First-principles data

AgAuBi6 [R-3, rhombohedral]
functional: r²SCAN+rVV10
absorption of a small sphere in water (400 to 700 nm): 9.6 μm²/μm³
absorption of a small sphere in water (700 to 1350 nm): 2.4 μm²/μm³

Nb4SiBi2 [I4/mcm]
functional: r2SCAN meta-GGA
absorption of a small sphere in water (400 to 700 nm): 11 μm²/μm³
absorption of a small sphere in water (700 to 1350 nm): 4.3 μm²/μm³